First-principles data

We ran PBEsol on HSE06 geometries on boron replacing carbon in 4H-carborundum (4H polytype, charge 0, spin 1/2, on the quasi-cubic site of C, about C1 symmetry, nucleus: C with 4 Si at 1.87 to 1.90 Å, 3.15 Å from the atom with the most spin) and found that its A$_{iso}$(¹³C) is 1.61 MHz, its b(¹³C) (where A∥ = a + 2b) is 2.76 MHz and its net unpaired spin inside the atomic Voronoi polyhedron is 0.024 electrons.